{"formula": "CH3CH2CHCH2 on Ir(100)", "xc": "rev-vdW-DF2", "zero-point energy change on adsorption [eV]": -0.02, "net Bader charge on the adsorbate [e]": -0.06, "work function change on adsorption (one adsorbate per 1.19 nm²) [eV]": -0.64, "highest harmonic wavenumber of the adsorbate [cm-1]": 3015}
{"formula": "HfI3 on the mixed hafnium/nitrogen-terminated HfN (100) surface", "xc": "rev-vdW-DF2", "zero-point energy change on adsorption [eV]": 0.02, "net Bader charge on the adsorbate [e]": -0.55, "work function change on adsorption (one adsorbate per 1.03 nm²) [eV]": 0.83, "highest harmonic wavenumber of the adsorbate [cm-1]": 163}
{"formula": "ZrCp2Cl2 adsorbed on Si-terminated ZrSi2(021) (axes c < a < b)", "xc": "rev-vdW-DF2", "zero-point energy change on adsorption [eV]": 0.01, "net Bader charge on the adsorbate [e]": -0.26, "work function change on adsorption (one adsorbate per 1.53 nm²) [eV]": -0.98, "highest harmonic wavenumber of the adsorbate [cm-1]": 3159}
{"formula": "CH2CCHNCH2 adsorbed on Al/Cu-terminated θ-CuAl2(101)", "xc": "rev-vdW-DF2", "zero-point energy change on adsorption [eV]": 0.04, "net Bader charge on the adsorbate [e]": -2.44, "work function change on adsorption (one adsorbate per 1.41 nm²) [eV]": -0.27, "highest harmonic wavenumber of the adsorbate [cm-1]": 2985}
{"formula": "AlCp adsorbed on Al-terminated Ni2Al3(10-11)", "xc": "rev-vdW-DF2", "zero-point energy change on adsorption [eV]": 0.02, "net Bader charge on the adsorbate [e]": -0.03, "work function change on adsorption (one adsorbate per 1.21 nm²) [eV]": -0.03, "highest harmonic wavenumber of the adsorbate [cm-1]": 3153}
{"formula": "N2 adsorbed on Si/Ti-terminated Ti5Si3(0001)", "xc": "rev-vdW-DF2", "remark": "the program warned about an electronic state", "zero-point energy change on adsorption [eV]": 0.04, "net Bader charge on the adsorbate [e]": -1.85, "work function change on adsorption (one adsorbate per 1.44 nm²) [eV]": 0.14, "highest harmonic wavenumber of the adsorbate [cm-1]": 1053}
{"formula": "Al(Me-amd)I2 adsorbed on Al/Cu-terminated η2-CuAl(001) (axes b < c < a)", "case": "Me-amd: N,N'-dimethylacetamidinate", "xc": "rev-vdW-DF2", "zero-point energy change on adsorption [eV]": 0.01, "net Bader charge on the adsorbate [e]": -1.72, "work function change on adsorption (one adsorbate per 1.23 nm²) [eV]": -0.10, "highest harmonic wavenumber of the adsorbate [cm-1]": 3015}
{"formula": "MoH2Cp2 adsorbed on Mo/Si-terminated tetragonal MoSi2(110)", "xc": "rev-vdW-DF2", "zero-point energy change on adsorption [eV]": -0.1, "net Bader charge on the adsorbate [e]": -0.57, "work function change on adsorption (one adsorbate per 1.61 nm²) [eV]": -0.47, "highest harmonic wavenumber of the adsorbate [cm-1]": 3152}
{"formula": "MoO2(acac)2 adsorbed on Mo(111)", "case": "acac: acetylacetonate", "xc": "rev-vdW-DF2", "remark": "some starts fell apart, so it may be short-lived", "zero-point energy change on adsorption [eV]": -0.14}
{"formula": "SiH2F2* on Si-terminated Mo5Si3(110)", "xc": "rev-vdW-DF2", "zero-point energy change on adsorption [eV]": -0.01, "net Bader charge on the adsorbate [e]": -0.43, "work function change on adsorption (one adsorbate per 1.01 nm²) [eV]": 0.29, "highest harmonic wavenumber of the adsorbate [cm-1]": 1650}